Calculated properties

| compound | symmetry | functional | mean energy of the longitudinal polar phonons [meV] |
|---|---|---|---|
| AsMgPSr2 | Cmc21 | r2SCAN+rVV10 and r2SCAN | 30 |
| AgTbTe2 | P-421m | r2SCAN+rVV10 and r2SCAN | 18 |